First-principles data

Q: What does DFT-r2SCAN give for a (010)-oriented Y₂WO₆ surface in P2₁2₁2₁ (terminated by a half-occupied layer of Y over 4 O, 3 O, YO, Y, 3 O, W₂O, W₂O, 3 O, Y, YO, 3 O, 4 O, 4 Y and 4 O)?
A: The specific surface energy is 1.1 J m⁻².

Task: estimate the DFT-r2SCAN result for a (0001)-oriented ordered Y₂Mg₀.₅Zn₀.₅Ag surface in R3̄m (terminated by a half-occupied layer of Mg over Y).
Answer: specific surface energy 1.1 J m⁻²

Q: What does DFT-r2SCAN give for a (001)-oriented Au₄In surface in C2/m (terminated by a half-occupied layer of In over Au)?
A: The specific surface energy is 0.9 J m⁻².

Task: estimate the DFT-r2SCAN result for a (201̄)-oriented Ni₂FeSe₄ surface in C2/m (terminated by Se over Ni).
Answer: specific surface energy 0.3 J m⁻²

Q: What does DFT-r2SCAN give for a (010)-oriented γ-MoNi₃ surface (terminated by a half-occupied layer of Ni over MoNi)?
A: The specific surface energy is 2.9 J m⁻².

Q: What does r²SCAN+rVV10 give for the (101) surface of Ba6Bi3O2 in I4/mmm (ending in Ba over O)?
A: The specific surface energy is 0.5 J m⁻².

Task: estimate the DFT-r2SCAN result for the (112) surface of SrPdAgGe2 in I-4m2 (ending in Ge over SrPdAg).
Answer: specific surface energy 0.8 J m⁻²

Task: estimate the DFT-r2SCAN result for the (110) surface of Zn4P6ON12 in I-43m (ending in half a plane of P over 2 N, Zn and P2N3).
Answer: specific surface energy 2.5 J m⁻²